Simulation summary

AM05 predicts that ordered KCl₀.₈I₀.₂ (space group R-3m) has a computed band gap of 3.72 eV.
DFT (PBEsol) predicts that Ba₂LaO₆Ta (space group Fm-3m) has a lowest q = 0 optical phonon frequency ν_opt (minus sign if imaginary) of -154.4 cm⁻¹, a mean high-frequency relative permittivity of 4.712, a n_∞ (orientational average) of 2.171 and a birefringence Δn (n_e − n_o) of 0.000.